Calculated properties

r2SCAN meta-GGA gives NaMgSb in P4/nmm a minimum swap energy ΔE_swap over pairs of unlike atoms of 1.35 eV.